Computed values

r²SCANh predicts that tetragonal Cd<sub>2</sub>OSe (space group I-42d) has an atomic volume of 21.6 A^3/atom.
MS0 predicts that monoclinic Hg<sub>2</sub>MgSeTe<sub>2</sub>(010) (space group Cm) (9.0 Å film) has an electron affinity (EA) of 4.12 eV.
r²SCAN+D4+SOC predicts that tetragonal InZn<sub>2</sub>LaMg(100) (space group I-4m2) (6.6 Å film) has a calculated band-gap energy of 0.00 eV.
optPBE-vdW predicts that rhombohedral CuLaO<sub>3</sub> has a density of states within about 0.4 eV of the Fermi energy of 0.256 states/eV per atom.